r2SCAN+rVV10 gives the (010) surface of CaTh3N4 [Cmmm] a surface energy of 1.2 J/m².
evGW0 predicts that ScGaO3 [Pm-3m] has a calculated band gap of 3.4 eV.
r²SCAN gives PtPdNb6 [Pm-3, cubic] a shear modulus of 85 GPa and a Young's modulus of 223 GPa.
r²SCAN predicts that a RhMgSb(100) slab [F-43m, cubic] has a surface energy of 1.2 J/m².